crystal  space group  system  functional  remark  result
Hf₃PtS₄Te₄  P2/m  -  MS-PBEl  -  theoretical band gap 0.00 eV
LiHAlPO₅  P1̄  Sb_P, 1 out of 4  hybrid DFT (HSE06)  -  lattice constant a 5.138 Å; lattice constant b 5.286 Å; lattice constant c 7.179 Å; mean distance from the doped site to its 4 nearest neighbours 1.848 Å; change in volume per atom 4.723 %
CsZnInCl₆  P312  (112̄0) face, 12.9 Å slab  DFT-PBEsol  -  electron affinity 3.82 eV
ScFe₂SiC  Cmcm  -  DFT-PBEsol  -  bulk modulus 203 GPa
MgCdSTe  R3m  -  HISS+SOC  -  theoretical band gap 1.21 eV
six-layer hexagonal BaRuO₃  -  -  hybrid DFT (HSE06)  -  formation energy -1.76 eV/atom
Hf₂AlSi₂  Immm  (100) face, 3.8 Å slab  HISS  -  theoretical band gap 0.00 eV
RbNa₂Au₃Bi₂  R3̄m  neutral V_Na, pure-element reservoirs, 32-atom supercell  vdW-DF3-opt2  doubtful  formation energy 1.09 eV
Zr₃Ti₃CoSeS  P6̄  -  DFT (LDA)  -  density of states within about 0.4 eV of the Fermi level 0.817 states/eV per atom; energy of mixing from Zr3Ti3CoSe2 and Zr3Ti3CoS2 in the P-62m structure -0.337 meV/atom
Al₂PSb  R3m  (112̄0) face, 6.2 Å slab  DFT (r2SCAN)  -  ionization potential 5.28 eV
ZrAg₂  I4/mmm  (100) face, 7.0 Å slab  HSEsol  -  density of states within about 0.2 eV of the Fermi level 0.530 states/eV per atom
LuIn₈As₉  R3m  long dopant–dopant distance  r2SCAN+SOC  doubtful: it includes the strain energy of another functional's geometry  interaction energy of the pair (negative for attraction) -0.016 eV
La₂Au₄Ga₃Si  C222  Cd_Au (site 1 of 3), 1 out of 12  DFT-PBEsol  doubtful: it relaxed to a cell whose proportions differ from the given one's by over 8%  density of states within about 0.4 eV of the Fermi level 0.481 states/eV per atom
In₈TeS₂Se₅  Pm  -  DFT (LDA)  -  theoretical smallest direct gap 0.312 eV
TbIr₂B₂  Fddd  -  DFT (r2SCAN)  -  magnetic moment 1.19 μB/atom
YSeF  P6̄m2  La_Y, 1 out of 8  HISS  -  theoretical widest gap near the Fermi level 2.704 eV; theoretical gap between filled and empty levels 2.704 eV
La3RhNi2Sn3  P-62m  (10-10) surface, 12.8 Å film  BEEF-vdW  -  density of states within about 0.2 eV of the Fermi level 0.577 states/eV per atom
Nb₈Ge  Fmmm  -  DFT (r2SCAN)  -  lattice constant a 4.638 Å; lattice constant b 9.814 Å; lattice constant c 13.99 Å; density 8.511 g/cm³; mean distance to the nearest neighbour 2.815 Å; shortest distance between two atoms 2.799 Å
Ba2CaIn2Sb4  C2/m  neutral Sb vacancy (7-fold site), 36-atom cell  hybrid DFT (HSE06)  -  density of states within about 0.4 eV of the Fermi level 0.179 states/eV per atom
NbFe₄B₂  Cmmm  -  MACE-MPA-0 (machine-learned potential)  doubtful: it relaxed to a cell whose proportions differ from the given one's by over 8%  bulk modulus 170 GPa
Ge₂SbTe₄  C2/m  -  DFT-PBEsol  -  formation energy -0.04 eV/atom
PtCuAl  F-43m  (110) surface, 8.2 Å film  vdW-DF3-opt1  -  work function 4.80 eV
ScHf₅Si₄  P4/m  neutral V_Hf (6-fold site), pure-element reservoirs, 40-atom supercell  hybrid DFT (HSE06)  doubtful: it includes the strain energy of another functional's geometry  formation energy 3.90 eV
NaGeSb  P6₃mc  (101̄0) face, 7.0 Å slab  DFT (r2SCAN)  -  ionization potential 3.87 eV
eta-AuSn4  Ccce  (001) surface, 9.8 Å film  optB88-vdW  doubtful  density of states within about 0.2 eV of the Fermi level 0.427 states/eV per atom
B11 TiAu  -  -  rev-vdW-DF2  -  density of states within about 0.4 eV of the Fermi level 0.614 states/eV per atom
TiSi₂  P3₂12  Pd_Si, 1 out of 18  rMS-RPBEl  -  density of states within about 0.4 eV of the Fermi level 0.491 states/eV per atom
Cd₆HgTe₇  P1  -  DFT-PBEsol  -  theoretical widest gap near the Fermi level 0.411 eV; theoretical gap between filled and empty levels 0.411 eV
PdAu5InSb  Amm2  -  DFT (r2SCAN)  -  density of states within about 0.4 eV of the Fermi level 0.302 states/eV per atom; shear modulus (Hill average) 12.49 GPa; Young's modulus (Hill average) 36.19 GPa; highest zone-centre vibration of the computed cell 146.7 cm⁻¹; energy of mixing from Pd6InSb and Au6InSb in the P-6m2 structure -11.91 meV/atom; Poisson's ratio (Hill average) 0.449
Rb2AcOsO6  Fm-3m  (110) surface, 6.1 Å film  DFT (r2SCAN)  -  surface energy 0.78 J/m2
Ti₂Ag₅  I4/mmm  (110) face, 4.1 Å slab  DFT (r2SCAN)  -  work function 4.10 eV
InSn₃  I4/mmm  Pb_In, 1 out of 8  MACE-MPA-0 (machine-learned potential)  doubtful: it relaxed to a cell whose proportions differ from the given one's by over 8%  substitution energy 0.04 eV